When Se$_{\mathrm{N}}$ in AlN (aluminum nitride) (direction-averaged, q = +1, n$_{def}$ = 1e20 cm⁻³, carrier-phonon scattering not included) is calculated with PBEsol (partly with r2SCAN force constants) + T-matrix and Boltzmann transport (remark: the same calculation in r2SCAN missed its lab check on dopants that give free carriers; the defect's scattering is probably a little low), the lattice thermal conductivity κ$_L$ at 300 K including only the force-constant perturbation of the defect is 180 W/m·K.
We ran ωB97X-D3(BJ) on gaseous Hf(NEt2)3 (name: tris(diethylamido)hafnium) and found that its distance from the Hf centre to the nearest ligand N atom is 2.036 Å, its maximum Hf–N distance (central atom to ligand) is 2.054 Å, its θ$_{min}$(N–Hf–N) is 109 deg and its max. bond angle N-Hf-N is 118 deg.
We ran HSE06 on r2SCAN geometries on a Ga atom (bonded to 4 O; 2.63 Å from the defect) at interstitial H (charge -1; as a hydroxyl; nearest metals Ga at 2.3 Å, In at 2.5 Å, Ga at 2.6 Å, In at 2.8 Å and Ga at 2.9 Å) in a-In–Ga–Zn–O with cation ratio In:Ga:Zn = 1:2:1 (remark: such values missed their lab check; a learned potential made the glass; it may ionize in a larger cell; metals trap two of the electrons, and in HSE06 such forms are almost never as stable as charge +1; includes a lasting rearrangement of the glass) and found that its ⁷¹Ga C_Q is -17.1 MHz.
When model 2 of the a-SiO$_2$/a-InGaZnO$_4$ interface with a nearby oxygen vacancy (1.2 Å into the amorphous InGaZnO4 from interface 1, total charge +1, reaction: H in the O vacancy → the vacancy + H on a nearby anion) is calculated with HISS (remark: one path at one site in one model; not checked against measurements), the activation barrier in the forward direction is 1.50 eV.